Computed values

At the r²SCAN+rVV10, at 300 K with vibrations level, AlCuTeSe (Cc) shows a phonon-corrected volume V at 300 K from the r2SCAN meta-GGA of 24.29 A^3/atom.